DFT results

[the Wannier-Mott model (on r2SCAN's masses and permittivity)] GaSBr (P3m1): E_b (Wannier-Mott) = 0.131 eV, exciton radius in the hydrogenic Wannier-Mott model = 12.3 Å
[the Wannier-Mott model (on r2SCAN's masses and permittivity)] Li3AgPb2Te4 (P3m1): E_b (Wannier-Mott) = 0.029 eV, exciton radius in the hydrogenic Wannier-Mott model = 24.0 Å
[the Wannier-Mott model (on r2SCAN's masses and permittivity)] Mg3Al3N5 (R3m): E_b (Wannier-Mott) = 0.146 eV, exciton radius in the hydrogenic Wannier-Mott model = 11.1 Å
[the Wannier-Mott model (on r2SCAN's masses and permittivity)] Y3Mg3N5 (P63/mmc): E_b (Wannier-Mott) = 0.091 eV, exciton radius in the hydrogenic Wannier-Mott model = 11.6 Å